{"compound": "AuPt9Hf2", "space_group": "P4/mmm, tetragonal", "method": "r²SCAN", "average partial charge on hafnium by Bader partitioning [e]": 2.00, "average partial charge on platinum by Bader partitioning [e]": -0.44, "average partial charge on gold by Bader partitioning [e]": -0.01}